Relaxed structures from a DFT study of one impact of a neutral 25 eV Ar atom on β-Si3N4(0001) with 6.0 NH2 and 6.0 NH per nm², after 6.0 exchanges per nm² of NH2 for F; incident along the normal, on a line that passes 0.14 Å from H 0.7 Å above the top and 0.53 Å from N 0.2 Å below the top

They can include metastable forms, forms that only their symmetry keeps from distorting, and reference structures, such as a clean host or a free molecule. Many lattices were held, and may come from another functional. Learned potentials proposed many of the starting structures, and made any amorphous part.

A slab (9 F, 27 H, 60 N and 45 Si atoms), relaxed in r2SCAN with the first 60 atoms held:
141
Lattice="-6.5791 11.3953 0 -6.5791 -11.3953 0 0 0 22.3" pbc="T T F"
H -6.299 -6.236 2
H -8.83 -2.822 2
H -4.608 -2.337 2
H -2.251 0.976 2
H -6.299 1.361 2
H -11.187 1.461 2
H -8.83 4.775 2
H -4.608 5.26 2
H -6.299 8.957 2
H -7.236 -8.669 2.36
H -8.612 -5.731 2.36
H -3.89 -4.592 2.359
H -2.033 -1.933 2.36
H -7.236 -1.072 2.36
H -10.469 -0.794 2.359
H -8.612 1.866 2.36
H -3.89 3.005 2.359
H -7.236 6.525 2.36
N -6.782 -9.003 3.197
N -4.386 -7.597 3.197
Si -5.427 -6.218 3.197
N -8.549 -5.171 3.197
N -4.406 -4.818 3.197
Si -9.251 -3.586 3.197
Si -5.059 -1.591 3.197
N -6.782 -1.406 3.197
N -1.97 -1.372 3.197
N -10.985 -1.02 3.197
N -4.386 0 3.197
Si -2.672 0.213 3.197
Si -5.427 1.379 3.197
Si -11.638 2.207 3.197
N -8.549 2.426 3.197
N -4.406 2.779 3.197
Si -9.251 4.011 3.197
Si -5.059 6.006 3.197
N -6.782 6.191 3.197
N -4.386 7.597 3.197
Si -5.427 8.975 3.197
Si -7.731 -8.975 4.649
N -6.376 -6.19 4.649
Si -8.099 -6.006 4.649
Si -3.907 -4.011 4.649
N -2.193 -3.798 4.649
N -8.752 -2.778 4.649
N -4.609 -2.426 4.649
Si -1.52 -2.207 4.649
Si -7.731 -1.378 4.649
Si -10.487 -0.213 4.649
N -8.772 0 4.649
N -2.173 1.02 4.649
N -11.188 1.372 4.649
N -6.376 1.406 4.649
Si -8.099 1.591 4.649
Si -3.908 3.586 4.649
N -2.193 3.798 4.649
N -8.752 4.818 4.649
N -4.609 5.171 4.649
Si -7.731 6.218 4.649
N -6.376 9.003 4.649
N -6.799 -9.012 6.107
N -4.387 -7.598 6.104
Si -5.42 -6.213 6.093
N -8.534 -5.18 6.107
N -4.405 -4.801 6.108
Si -9.249 -3.595 6.093
Si -5.068 -1.589 6.094
N -6.798 -1.415 6.107
N -1.954 -1.382 6.107
N -10.983 -1.003 6.108
N -4.386 -0.001 6.103
Si -2.67 0.203 6.093
Si -5.42 1.384 6.093
Si -11.648 2.21 6.094
N -8.533 2.417 6.107
N -4.405 2.797 6.108
Si -9.25 4.001 6.094
Si -5.068 6.008 6.095
N -6.799 6.181 6.107
N -4.386 7.596 6.104
Si -5.42 8.981 6.094
N -6.365 -6.23 7.542
N -8.791 -2.768 7.542
N -4.581 -2.397 7.544
N -2.212 1.031 7.541
N -11.161 1.4 7.544
N -6.364 1.368 7.541
N -8.793 4.828 7.542
N -4.583 5.2 7.544
N -6.365 8.965 7.541
Si -7.744 -8.989 7.571
Si -8.08 -6.01 7.571
Si -3.916 -3.993 7.574
Si -1.501 -2.211 7.572
Si -7.741 -1.393 7.572
Si -10.493 -0.195 7.574
Si -8.079 1.588 7.572
Si -3.917 3.604 7.574
Si -7.744 6.203 7.572
N -2.194 -3.799 7.68
N -8.772 0 7.681
N -2.195 3.798 7.68
N -6.724 -9.05 8.946
N -8.536 -5.097 8.946
N -6.722 -1.457 8.947
N -1.958 -1.297 8.947
N -8.536 2.5 8.947
N -6.725 6.142 8.947
Si -5.43 -6.244 8.986
N -4.482 -4.841 8.951
Si -9.27 -3.573 8.985
Si -5.034 -1.574 8.987
N -11.057 -1.045 8.951
Si -2.692 0.227 8.984
Si -5.429 1.353 8.985
Si -11.615 2.224 8.985
N -4.482 2.757 8.953
Si -9.271 4.024 8.987
Si -5.037 6.021 8.987
Si -5.428 8.949 8.985
N -4.385 -7.593 9.125
N -10.962 -3.796 9.125
N -4.384 0.005 9.122
H -7.192 -8.81 9.817
H -8.506 -5.619 9.818
H -4.035 -4.56 9.821
H -1.93 -1.821 9.818
H -7.19 -1.214 9.816
H -10.613 -0.761 9.822
H -8.508 1.976 9.818
H -4.036 3.039 9.822
H -7.193 6.383 9.817
F -6.37 -6.28 10.282
F -8.812 -2.758 10.286
F -4.542 -2.351 10.297
F -2.242 1.051 10.282
F -6.37 1.312 10.28
F -11.124 1.443 10.292
F -8.82 4.84 10.289
F -4.551 5.241 10.296
F -6.37 8.911 10.279
